Calculated properties

According to RPBE, S hopping along the Ir/TiN coincidence interface (Ir(111) ∥ TiN(111), N-terminated) (coincidence-site match of 16:13 surface cells, θ = 13.9°, TiN strain 0.8%, 0.8%) (remark: the same calculation in r2SCAN missed its lab check; an idealized interface) has an E_m of the S–vacancy complex on Ir sites, ∥ [-101] of 2.46 eV, an E_m of the S–vacancy complex on Ir sites, ∥ [1-21] of 2.46 eV, a S interstitial/interstitialcy migration energy, [-101] direction of 1.29 eV and a S interstitial/interstitialcy migration energy, [1-21] direction of 1.29 eV.

At the DFT (PBEsol) level, S diffusion along the Σ5 (001) twist grain boundary in fcc Ir (remark: the same calculation in r2SCAN missed its lab check) shows an E_m of the S–vacancy complex on Ir sites, ∥ [310] of 1.79 eV, an E_m of the S–vacancy complex on Ir sites, ∥ [-130] of 1.78 eV and a S interstitial/interstitialcy migration energy, [310] direction of 1.76 eV.